Computed values

## BaZrS3 in Cmcm
r2SCAN results
crystallographic density D$_x$: 4.38 g cm⁻³
energy above the convex hull of competing phases: 31 meV atom⁻¹
atomisation energy per atom: 5.43 eV/atom

## CrV$_2$O$_2$F$_4$ in Pmn2$_1$
r2SCAN+U results
formation energy from the elements: -2.80 eV/atom

## Cd$_7$CoCr$_{22}$S$_{40}$ in Cm, (001) surface
r2SCAN results
E$_{surf}$: 1.02 J m⁻²

## La$_2$NbO$_5$ in I4/m
r2SCAN results
formation energy from the elements: -3.38 eV/atom

## Cu2ZnO4 in Fd-3m, start: HSE06
spin-polarised G0W0@HSE06 (with r2SCAN+U's spin-orbit coupling added) results
QP band gap E$_g$ (G0W0/HSE06, with SOC): 2.26 eV
splitting between majority- and minority-spin CBMs (HSE06-based G0W0, SOC included): 2.82 eV
energy of the lowest unoccupied d state above the CBM (G0W0 on HSE06, with SOC): 0.00 eV

## InSn$_3$Sb in Imma, (103) surface
r2SCAN+rVV10 results
E$_{surf}$: 0.62 J m⁻²

## La$_3$MoS$_6$ in Pnnm
r2SCAN+rVV10 results
largest atom-resolved magnetic moment: 1.97 μB
μ$_{0M}$: 0.00 T
lowest energy among non-FM spin configurations, referenced to FM: -16 meV per magnetic atom

## SrIr$_2$O$_5$ in Pbcm
r2SCAN+rVV10 results
remark: the magnetic order is undecided
largest atom-resolved magnetic moment: 0.28 μB
μ$_{0M}$: 0.15 T
abs(P(E$_F$)): 21 %
lowest energy among non-FM spin configurations, referenced to FM: 0.0 meV per magnetic atom

## Fe$_5$CoPd$_2$N$_2$ in I4/mmm
r2SCAN results
crystallographic density D$_x$: 8.50 g cm⁻³
energy above the convex hull of competing phases: 20 meV atom⁻¹
atomisation energy per atom: 4.73 eV/atom
Fermi-level density of states: 0.51 per eV per atom

## FeTa$_3$O$_6$F$_6$ in P2$_1$/c
r2SCAN+U+rVV10 results
crystallographic density D$_x$: 6.11 g cm⁻³

## FeSi$_3$P$_5$ in P1
r2SCAN+rVV10 results
energy above the convex hull of competing phases: 39 meV atom⁻¹

## CoSbF6 in P-1
r2SCAN+U+rVV10 results
remark: the magnetic order is undecided
magnetic moment: 0.19 μ_B/atom

## tungsten digermanide in I4/mmm
r2SCAN results
crystallographic density D$_x$: 12.10 g cm⁻³
energy above the convex hull of competing phases: 127 meV atom⁻¹
atomisation energy per atom: 5.12 eV/atom
Fermi-level density of states: 0.19 per eV per atom
experimental value: density 12.1 g/cm³ (MoSi2 type, X-ray density, Ge-rich limit of homogeneity range, X-ray powder diffraction)

## ordered GaSb$_{0.5}$As$_{1.5}$ in R3m, no spin
r2SCAN+rVV10 results
calculated lowest direct bandgap: 0.40 eV

## RhOSe in Pnma
r2SCAN+rVV10 results
formation energy from the elements: -0.70 eV/atom

## lithium arsenide in P6$_3$/mmc
HSE06 results
calculated energy gap: 1.17 eV